First-principles data

cubic dimagnesium stannide, (111)-oriented surface, film thickness 3.9 Å
functional: r2SCAN
surface formation energy: 0.56 J m⁻²

SnSi3C4 [P3m1], biaxially strained by -1.5% in the ordered crystal's own (0001) plane
functional: PBE
theoretical widest band gap in the vicinity of the Fermi level: 0.837 eV
theoretical E_gap (HOMO-LUMO): 0.837 eV

cobalt monoaluminide (CoAl), film with its surfaces parallel to the (100) planes, slab thickness of about 8 Å, indexed in the ordered cell, Al atoms nearest the surface replaced with Ga
functional: PBE
magnetization M: 0.36 μ_B/atom

α-quartz silicon dioxide [P3121], (0001)-oriented surface, film thickness 7.3 Å
functional: PBEsol
electron affinity χ: 4.91 eV
experiment: SiO2 (amorphous): electron affinity 0.9 eV (298 K)